crystal, space group, functional, mean Ag Bader volume [Å³], mean As Bader volume [Å³]
triclinic AgAs15, P-1, r2SCAN+rVV10, 23.7, 24.2